First-principles data

ZrTa2S2Se4 (space group P3m1) | r2SCAN+D3(BJ) | calculated density 6.717 g/cc | mean NN distance 2.588 Å | a-axis lattice constant 3.485 Å | lattice constant c 19.59 Å | Zr-site bond length averaged over the 6 nearest neighbours 2.560 Å